Formula & Symmetry & Case & Functional & Result \\
\hline
Mg2SiO4 & Cmc21 & Pd substituting for Mg (4-fold site), 1 in 12 & DFT-HSE06 & cell length a 2.760 Å; length of lattice vector b 9.392 Å; unit-cell parameter c 9.494 Å; average distance from the dopant site to its 4 nearest neighbors 2.012 Å; lattice volume change on a per-atom basis 1.681 % \\
GaSiZr₄ & I422, No. 97 & - & DFT-r2SCAN & cell length a 6.662 Å; unit-cell parameter c 5.375 Å \\
Ta2NbSiC4 & P3m1 & - & DFT-r2SCAN & cell length a 3.296 Å; unit-cell parameter c 11.21 Å \\
MgB4 & Pnma & Cd substituting for B (4-fold site), 1 in 32 & DFT-r2SCAN & cell length a 5.665 Å; length of lattice vector b 4.433 Å; unit-cell parameter c 7.545 Å; average distance from the dopant site to its 4 nearest neighbors 2.163 Å; lattice volume change on a per-atom basis 6.562 % \\
HfO₄Si & I4₁/amd, No. 141 & palladium incorporated on the hafnium sublattice, 1 in every 8 substituted & DFT-r2SCAN & cell length a 6.548 Å; unit-cell parameter c 6.027 Å; average distance from the dopant site to its 8 nearest neighbors 2.235 Å; lattice volume change on a per-atom basis -0.125 % \\
Nb₃Se₄ & P6₃/m, No. 176 & rhodium incorporated on the niobium sublattice, 8.33% Rh substitution & DFT-r2SCAN & cell length a 10.12 Å; unit-cell parameter c 3.491 Å; average distance from the dopant site to its 8 nearest neighbors 2.740 Å; lattice volume change on a per-atom basis 0.508 % \\
BeTe₂Zn & I4̄2d, No. 122 & gallium incorporated on the zinc sublattice, 1 in every 8 substituted & DFT-r2SCAN & cell length a 5.932 Å; unit-cell parameter c 11.69 Å; average distance from the dopant site to its 4 nearest neighbors 2.765 Å; lattice volume change on a per-atom basis 1.066 % \\
PSZr & C2/m, No. 12 & - & DFT-r2SCAN & cell length a 6.073 Å; length of lattice vector b 12.39 Å; unit-cell parameter c 3.577 Å \\